{"compound": "a-SiO2 with an OH site density of 4.1 sites/nm²", "system": "reaction OH* + PhPO3H2 → C6H6O3P* + H2O (PhPO3H2 = phenylphosphonic acid), supercell area 1.45 nm², p_gas = 10 Pa", "method": "transition-state theory on HSE06-D3(BJ)//r²SCAN+rVV10", "remark": "r2SCAN+rVV10 missed its lab check on sticking probabilities; one patch of a glass that a learned potential made; the slab has a lower form", "Arrhenius activation energy for reaction from the adsorbed state (250 °C) [eV]": 0.83, "common logarithm of the forward reaction rate coefficient (per second, from the adsorbed state) at 250 °C": 4.4, "log kb (base 10, backward reaction, s⁻¹) at 250 °C": 7.0, "decadic logarithm of the reaction probability per incident molecule at 250 °C": 0.0}